Relaxed structures from a DFT study of S on As's site next to a vacancy of Ga in InGaAs2 (P-4m2); In and Ga in alternate (001) planes (the real alloy is mostly random)

They can include metastable forms, forms that only their symmetry keeps from distorting, and reference structures, such as a clean host or a free molecule. Many lattices were held, and may come from another functional. Learned potentials proposed many of the starting structures, and made any amorphous part.

A supercell with the defect (107 As, 53 Ga, 54 In and 1 S atoms, charge -2), relaxed in r2SCAN:
215
Lattice="12.459 -12.459 0 12.459 12.459 0 0 0 17.7673" pbc="T T T"
In 12.458 -4.178 0.016
In 16.613 -4.178 0.016
In 4.141 -4.106 0.03
In 8.305 -4.146 0.004
In 20.766 -4.146 0.005
In 12.455 0 0
In 16.616 0 0
In 12.453 4.165 -0.001
In 16.617 4.165 -0.001
In 12.471 8.353 0.03
In 12.45 -12.295 0.093
In 12.453 -8.417 0.1
In 4.162 0.165 0.092
In 4.159 4.042 0.1
As 8.31 -6.226 1.606
As 12.476 -6.241 1.611
As 16.595 -6.241 1.612
As 8.296 -2.066 1.609
As 12.457 -2.076 1.606
As 16.614 -2.076 1.606
As 20.776 -2.066 1.61
As 4.131 -2.018 1.626
As 8.322 2.083 1.608
As 12.464 2.083 1.605
As 16.607 2.083 1.605
As 20.75 2.083 1.609
As 8.301 6.233 1.606
As 12.459 6.243 1.606
As 16.612 6.243 1.606
As 12.482 10.44 1.626
As 12.649 -10.362 1.814
As 3.964 2.097 1.814
Ga 10.456 -10.351 2.837
Ga 6.156 2.108 2.837
Ga 14.535 -6.295 3.045
Ga 6.235 -6.234 2.957
Ga 10.404 -6.247 2.955
Ga 18.667 -6.247 2.956
Ga 6.209 -2.071 2.966
Ga 10.377 -2.08 2.96
Ga 14.535 -2.077 2.965
Ga 18.694 -2.08 2.961
Ga 10.384 2.077 2.954
Ga 14.535 2.07 2.959
Ga 18.686 2.077 2.954
Ga 10.377 6.225 2.957
Ga 14.536 6.205 2.958
Ga 14.536 10.338 3.02
Ga 10.404 10.387 2.966
As 14.535 -8.484 4.098
As 10.402 -8.316 4.305
As 6.233 -4.157 4.315
As 10.387 -4.157 4.311
As 18.684 -4.157 4.311
As 14.535 -4.144 4.306
As 6.191 0.028 4.275
As 10.362 0.001 4.316
As 14.535 0.002 4.318
As 18.708 0.001 4.316
As 22.88 0.028 4.275
As 6.21 4.142 4.305
As 14.536 4.14 4.32
As 10.375 4.152 4.317
As 18.696 4.152 4.317
As 10.379 8.302 4.315
As 14.536 8.254 4.335
S 2.076 -0.213 4.391
In 12.588 -8.261 5.797
In 16.482 -8.261 5.797
In 8.34 -8.298 5.901
In 8.315 -4.151 5.919
In 12.47 -4.161 5.919
In 16.601 -4.161 5.919
In 20.756 -4.151 5.919
In 4.13 -0.027 5.898
In 8.257 0.006 5.9
In 12.445 -0.003 5.917
In 16.625 -0.003 5.917
In 20.814 0.007 5.9
In 8.272 4.161 5.901
In 12.45 4.152 5.92
In 16.621 4.152 5.92
In 12.449 8.292 5.927
In 16.622 8.293 5.928
In 12.48 12.432 5.9
As 12.492 -10.352 7.454
As 16.612 -6.25 7.512
As 8.308 -6.23 7.529
As 12.459 -6.25 7.512
As 4.15 -2.086 7.533
As 8.301 -2.068 7.525
As 12.457 -2.078 7.529
As 16.614 -2.078 7.529
As 20.77 -2.068 7.525
As 4.12 2.106 7.453
As 8.294 2.082 7.516
As 12.453 2.075 7.53
As 16.617 2.075 7.53
As 20.777 2.082 7.516
As 8.303 6.229 7.529
As 12.456 6.222 7.54
As 16.615 6.222 7.54
As 12.462 10.372 7.533
Ga 10.42 -10.39 8.836
Ga 2.077 2.071 8.846
Ga 6.192 2.069 8.836
Ga 6.238 -6.232 8.887
Ga 10.396 -6.237 8.872
Ga 14.535 -6.233 8.862
Ga 18.675 -6.237 8.872
Ga 6.23 -2.078 8.885
Ga 10.379 -2.08 8.881
Ga 14.535 -2.083 8.882
Ga 18.692 -2.079 8.881
Ga 10.368 2.072 8.877
Ga 14.535 2.072 8.881
Ga 18.703 2.072 8.877
Ga 10.374 6.226 8.887
Ga 14.536 6.226 8.89
Ga 10.382 10.38 8.885
Ga 14.536 10.38 8.891
As 10.4 -8.32 10.221
As 14.535 -8.314 10.222
As 6.229 -4.153 10.243
As 10.384 -4.159 10.236
As 14.535 -4.161 10.235
As 18.687 -4.159 10.236
As 2.076 0.007 10.231
As 6.214 0.007 10.227
As 10.374 -0.001 10.238
As 14.535 -0.002 10.238
As 18.697 -0.001 10.238
As 22.857 0.007 10.227
As 6.211 4.139 10.221
As 10.373 4.149 10.239
As 14.536 4.149 10.242
As 18.698 4.149 10.24
As 10.383 8.305 10.243
As 14.536 8.304 10.245
In 8.327 -8.307 11.838
In 12.47 -8.31 11.845
In 16.601 -8.31 11.845
In 12.462 -4.161 11.848
In 16.609 -4.161 11.848
In 8.311 -4.149 11.85
In 8.29 0.01 11.839
In 12.455 0.001 11.844
In 16.616 0.001 11.844
In 20.781 0.011 11.839
In 8.285 4.152 11.838
In 12.453 4.16 11.848
In 16.619 4.161 11.848
In 12.466 -12.44 11.852
In 4.152 -4.131 11.859
In 20.759 -4.149 11.85
In 4.146 0.019 11.852
In 12.459 8.327 11.858
As 12.466 -10.374 13.468
As 8.309 -6.229 13.455
As 12.466 -6.234 13.459
As 16.605 -6.234 13.459
As 4.145 -2.056 13.464
As 8.298 -2.067 13.452
As 12.459 -2.077 13.451
As 16.612 -2.077 13.451
As 20.773 -2.067 13.452
As 4.146 2.085 13.467
As 8.298 2.082 13.454
As 12.458 2.079 13.452
As 16.613 2.079 13.452
As 20.773 2.082 13.454
As 8.303 6.23 13.454
As 12.46 6.24 13.455
As 16.611 6.24 13.455
As 12.467 10.402 13.464
Ga 10.387 -10.38 14.825
Ga 14.536 -6.263 14.841
Ga 6.228 -6.222 14.813
Ga 10.389 -6.242 14.817
Ga 6.223 -2.062 14.818
Ga 10.38 -2.079 14.804
Ga 14.536 -2.089 14.811
Ga 18.692 -2.079 14.804
Ga 22.848 -2.062 14.818
Ga 2.076 -2.033 14.845
Ga 6.226 2.079 14.825
Ga 10.378 2.076 14.804
Ga 14.536 2.075 14.808
Ga 18.694 2.076 14.805
Ga 6.223 6.217 14.817
Ga 10.384 6.237 14.812
Ga 14.535 6.242 14.816
Ga 14.536 -10.376 14.854
As 10.413 -8.305 16.179
As 14.536 -8.312 16.22
As 10.384 -4.152 16.161
As 14.536 -4.159 16.166
As 18.688 -4.152 16.161
As 6.218 -4.142 16.172
As 2.077 0.02 16.221
As 6.201 0.002 16.177
As 10.379 -0.001 16.158
As 14.536 -0.002 16.16
As 18.693 -0.001 16.158
As 22.87 0.002 16.177
As 6.199 4.154 16.178
As 10.378 4.156 16.157
As 14.536 4.156 16.161
As 18.693 4.156 16.158
As 10.394 8.317 16.172
As 14.535 8.322 16.169
In 8.32 -8.306 17.762
In 8.292 0.015 17.762
In 20.78 0.015 17.763
In 8.292 4.153 17.762
